First-principles data

HSE06 on r2SCAN geometries gives an O atom (bonded to 3 In and 1 Ga; 3.81 Å from the defect) at an O vacancy holding one H (charge -1; as H on metal; the missing O was bonded to 2 In and 1 Ga; nearest metals Ga at 1.5 Å, In at 1.8 Å, In at 2.3 Å, Zn at 3.1 Å and Zn at 3.2 Å) in amorphous InGaZnO4 (cooled at 3 K/ps) (remark: such values missed their lab check; a learned potential made the glass; it may ionize in a larger cell; metals trap two of the electrons, and in HSE06 such forms are almost never as stable as charge +1) a quadrupole coupling C_Q of ¹⁷O of -2.59 MHz.
r2SCAN+rVV10 predicts that Mo-substitutional Ti in freestanding ML 2H-MoSe₂ (remark: such values missed their lab check) has a transition level above valence band (-1/-2) of 1.45 eV, a transition level below conduction band (-1/-2) of 0.12 eV and a transition level relative to the vacuum level (-1/-2) of -4.13 eV.
RPBE//rev-vdW-DF2 predicts that the reaction MoBr* + H* → Mo* + HBr* on Mo/N-terminated β-Mo2N(001) (remark: the program warned about an electronic state; probably too high; no saddle, and the path may rise further) has an energy of the proposed path's top above the separately adsorbed reactants of 2.69 eV.
r2SCAN-D4/SMD//B3LYP-D4 gives the aqueous cleavage of the Si-Si bond of SiH(OH)-SiH2 in the ring SiH(OH)(SiH2)4 (a cluster model of amorphous silicon) by water (3 additional explicit water molecules, pure water, associative pathway, not the lowest one found) (remark: this method missed its lab check) a Gibbs energy barrier at 25 °C (largest rise from the reactants or any minimum reached first) of 84.0 kJ/mol.
r2SCAN+rVV10 predicts that one Co atom on free-standing graphene with a 21.8° tilt boundary of pentagons and heptagons (remark: this method missed its lab check) has a binding energy (at its deepest site, against the free atom, positive if bound) of 1.15 eV, an energy relative to the free atom (at the transition state for passing through) of 2.77 eV, an energy relative to bulk Co (at its deepest site) of 3.74 eV, an energy relative to bulk Co (at the transition state for passing through) of 7.67 eV, an energy relative to an adatom on the pristine sheet (at its deepest site) of -0.33 eV and an energy relative to an adatom on the pristine sheet (at the transition state for passing through) of 3.60 eV.
detailed balance with unit sticking on rev-vdW-DF2 predicts that SiF₃N(CH₃)₂(ads) on NbSi₂(101̄2) with Si termination (remark: this method missed its lab check on binding energies) has a log10 of the desorption rate constant in s⁻¹ (200 °C) of 11.9, a log10 of the desorption rate constant in s⁻¹ (300 °C) of 12.8 and a log10 of the desorption rate constant in s⁻¹ (400 °C) of 13.4.
optB88-vdW//rev-vdW-DF2 gives the elementary step CH₃Br* → CH₃* + Br* over the silicon-terminated (021) facet of C49-phase TiSi₂ (axis convention a < c < b) (remark: the same calculation in rev-vdW-DF2 missed its lab check) an activation barrier from the adsorbed reactant of 0.56 eV and an energy of the transition state relative to the gas-phase reactant of 0.14 eV.
DD-PBE0 on HSE06 geometries predicts that a Cr substitutional on Hf in monoclinic hafnia (charge -1, spin 3/2, about C1 symmetry, nucleus: Cr with 6 O at 1.92 to 2.23 Å, part of the defect and with the most spin) (remark: not checked against measurements) has a quadrupole coupling eQVzz/h of ⁵³Cr of 5.14 MHz.